Formula, Space group, System, Method, Work function φ [eV]
Ti2C(100) slab, No. 62, t_film = 5.0 Å, GGA-PBEsol, 2.9
CaPdAuGa2, -, "slab cut parallel to the (100) plane, thickness ≈ 8 Å, indices referred to the ordered cell", HSEsol, 3.9